Simulation summary

## Hf3S4SeTe (space group Cm)
HSE06+D3 results
calculated band gap: 0.66 eV

## tetragonal Sr2Sc2Bi2S (space group I4/mmm)
PET-MAD-S 1.6 (machine-learned potential) results
lowest ω_opt(Γ) (< 0 if imaginary): 56.80 cm^-1

## 3R-CuInO2, iron-on-indium substitution, on 1 of 7 sublattice sites
r2SCAN meta-GGA results
unit-cell edge length a: 3.273 Å
lattice parameter c: 17.34 Å
average distance from the dopant site to its 6 nearest neighbors: 2.063 Å
ΔV_atom/V_atom: -2.534 %

## tetragonal SrFe2P4 (space group I4/mmm), sulfur-on-phosphorus substitution, on 1 of 16 sublattice sites
r2SCAN meta-GGA results
ΔE_sub: 0.23 eV

## tetragonal BaIrNiSi2 (space group I-4m2), ruthenium-on-iridium substitution, on 1 of 5 sublattice sites
HSE06 hybrid DFT results
remark: doubtful: it includes the strain energy of another functional's geometry
ΔE_sub: 0.13 eV

## tetragonal Hf2Cu2Ga (101) surface (space group P4/mbm), 13.2 Å thick film
HSE06 hybrid DFT results
E_vac − EF: 3.61 eV

## hexagonal Hf2PdAl3 (space group P63/mmc), neutral palladium-on-aluminum antisite defect, 36-atom supercell, referenced to the pure elements
DFT (PBEsol) results
E_f: -0.36 eV

## rhombohedral HfTaVC2 (11-20) surface (space group R3m), 9.3 Å thick film
DFT (PBEsol) results
electronic DOS in a window of about ±0.2 eV centered on the Fermi energy: 0.526 states/eV per atom

## Ti2Fe3Sb2 (space group R3m), (11-20) surface, 8.3 Å film
HSE06 hybrid DFT results
remark: doubtful: it includes the strain energy of another functional's geometry
γ_surf: 2.10 J m-2

## trigonal Cd2HgSSe2 (11-20) surface (space group P3m1), 10.6 Å thick film
r2SCAN+SOC results
ionization potential: 5.78 eV

## CaRh2GaGe (space group I4mm), (100) surface, 6.2 Å film
HSE06 hybrid DFT results
remark: doubtful: it includes the strain energy of another functional's geometry
γ_surf: 1.55 J m-2

## D019 WCo3, antimony-on-cobalt substitution, on 1 of 18 sublattice sites
DFT (PBEsol) results
electronic DOS in a window of about ±0.4 eV centered on the Fermi energy: 0.920 states/eV per atom
total magnetic moment per cell: 0.000 μ_B
maximum site-projected spin moment: 0.000 μ_B